First-principles data

[r²SCAN+rVV10] initially bare Al(110), after adsorbing 17.8 F per nm², removal of one surface atom as Al(g), 0.90 nm² cell (remark: not checked against measurements; a rebuilt layer, which a real surface needn't reach; an upper bound): removal energy at the easiest site found, with any ligands taken from the surface = 4.24 eV